We ran r2SCAN+rVV10 on the band of the antisymmetric C-H stretch of CH3 bonded to O (6 modes per cell) at the reacting site before the step O-Hf(OMe)3* → O-HfH(OMe)2* + H2C=O (earlier: Hf(OMe)4 monomer binds at O-H and loses OMe as MeOH) on α-cristobalite SiO<sub>2</sub>(101) surface with 4.9 single silanol groups per nm² (1.6 nm² supercell) and found that its d<sub>avg</sub> of the bonds involved in the stretching mode is 1.095 Å and its bond-parallel Cartesian force constant k<sub>∥</sub> between the two bonded atoms is 29.2 eV/Å².
When the band of the antisymmetric N-H stretch of weakly hydrogen-bonded NH2 bonded to Hf and Si (the lower in wavenumber of 2 such; one mode per cell) at the reacting site before the step N-HfCl(NH2)2* + NH3 → N-Hf(NH2)3* + HCl (earlier: HfCl4 binds at N-H and loses Cl as HCl, then NH3 replaces the grafted group's Cl with NH2, releasing HCl (twice)) on β-Si<sub>3</sub>N<sub>4</sub>(0001) (NH<sub>2</sub>: 6.0 nm⁻², NH: 6.0 nm⁻²) (1.5 nm² supercell) is calculated with DFT (PBEsol), the d<sub>avg</sub> of the bonds involved in the stretching mode is 1.027 Å.
We ran DFT (PBEsol) on the band of the N-C stretch of CH3 bonded to N (mixed with the N-C stretch of CH2 bonded to N and Ru; one mode per cell) at the reacting site after the step NMe2* → MeN=CH2* + H* (earlier: NMe2 is adsorbed alone) on Ru(0001) with no preadsorbed species (1.0 nm² supercell) (remark: the product may have lower forms) and found that its d<sub>avg</sub> of the bonds involved in the stretching mode is 1.457 Å.
We ran r2SCAN+rVV10 on the band of the Si-H stretch of SiH bonded to Ge and two Si (one mode per cell) beside the reacting site before the step Si2H6(g) → Si2H5* + H* (at two bonded surface atoms (bare Ge and bare Ge)) on otherwise H-covered Si(110) (1.3 nm² cell) and found that its d<sub>avg</sub> of the bonds involved in the stretching mode is 1.497 Å and its bond-parallel Cartesian force constant k<sub>∥</sub> between the two bonded atoms is 15.6 eV/Å².